Calculated properties

| formula | symmetry | case | theory | ionization potential [eV] |
|---|---|---|---|---|
| Rb2ClI | P4/mmm | (110) surface, 5.8 Å film | HSE06@PBE | 6.06 |